Calculated properties

crystal  space group  system  functional  result
OsIrS4  P2/m, monoclinic  fixed OsIrSe4 cell  rVV10  average nearest-neighbor distance 2.442 Å; avg. NN distance at the S site (3 neighbors) 2.446 Å
cubic strontium fluoride  Fm-3m, cubic  biaxially strained by +2.4% in the (110) plane, cell otherwise fixed  PBEsol  average nearest-neighbor distance 2.523 Å; shortest F–neighbor distance in the first coordination shell 2.523 Å; distance from fluorine to the furthest atom in its first coordination sphere 2.552 Å
Rb2LiMnF6  Fm-3m, cubic  fixed K2LiMnF6 cell  PBEsol  average nearest-neighbor distance 2.121 Å; avg. NN distance at the Rb site (12 neighbors) 2.818 Å
Li2NbBiO6  R-3, rhombohedral  biaxially strained by +4.5% in the (0001) plane, cell otherwise fixed  PBE  average nearest-neighbor distance 2.054 Å; shortest O–neighbor distance in the first coordination shell 2.019 Å; distance from oxygen to the furthest atom in its first coordination sphere 2.193 Å
Sr2TiSnO6  Fm-3m, cubic  biaxially strained by +2% in the (001) plane, cell otherwise fixed  PBEsol  average nearest-neighbor distance 2.147 Å; shortest Ti–neighbor distance in the first coordination shell 1.939 Å; distance from titanium to the furthest atom in its first coordination sphere 1.982 Å
RuTiAl2  Fm-3m, cubic  fixed RuNiAl2 cell  PBEsol  average nearest-neighbor distance 2.529 Å; avg. NN distance at the Ti site (8 neighbors) 2.529 Å
VTaHfC3  P3m1, trigonal  fixed VTaNbC3 cell  PBEsol  average nearest-neighbor distance 2.149 Å; avg. NN distance at the Hf site (6 neighbors) 2.234 Å
Cd4SSe2Te  Cm  -3% uniaxial strain along [010], other dimensions held  PBE  average nearest-neighbor distance 2.620 Å; shortest Se–neighbor distance in the first coordination shell 2.652 Å; distance from selenium to the furthest atom in its first coordination sphere 2.681 Å